With DFT (PBE), we obtain for Mg2Cd3SeTe4 (space group Cm, #8) a mean electron effective mass of 0.11 m_e.
With SevenNet-l3i5 (machine-learned potential), we obtain for B2 CuZn ((110) biaxial strain, ε = -3.6%) an energy relative to the unstrained cell of 18.63 meV/atom and a mean in-plane stress, positive in tension of -7.149 GPa.